Computed values

When the reaction O-[C3H9Si]* + MoO2Cl2 → O-MoOCl2(O[C3H9Si])* at a full inhibitor layer of (dimethylamino)trimethylsilane (bound by SiMe3(NMe2) + H* → SiC3H9* + C2H7N; 2.5 per nm²) on OH-terminated α-cristobalite SiO2(101) (single silanols, 4.9 OH/nm²) (1.63 nm² cell, gas at 10 Pa) is calculated with transition-state theory on ωB97M-V//r2SCAN+rVV10 (remark: not checked against measurements; the product can fall back, so it assumes a further step that takes 1 s; with estimated vibrations), the log10 of the site-normalised net rate (s⁻¹) at 250 °C, parallel reactions not considered is -16.8, the log10 of the site-normalised net rate (s⁻¹) at 400 °C, parallel reactions not considered is -13.5 and the log10 of the site-normalised net rate (s⁻¹) at 550 °C, parallel reactions not considered is -12.5.